Formula; Case; Functional; Remark; Peak cross-section of the O K-edge absorption (the only peak) [Mb]
a-InGaZnO4 (cooling rate 270 K/ps); "O atom (neighbours Ga at 1.96 Å (which has 4 O), Zn at 2.04 Å (4 O), Zn at 2.05 Å (4 O), In at 2.12 Å (5 O); 2.32 Å from the defect) at an O vacancy (charge +2; the missing O was bonded to 2 In and 1 Zn; nearest metals Zn at 2.0 Å, In at 2.5 Å, In at 2.6 Å, Zn at 2.8 Å and Zn at 3.0 Å), broadened by 1 eV, energy scale aligned to the experimental peak of ZnO"; r²SCAN with a full core hole; "not checked against measurements; a learned potential made the glass; includes a lasting rearrangement of the glass"; 1.17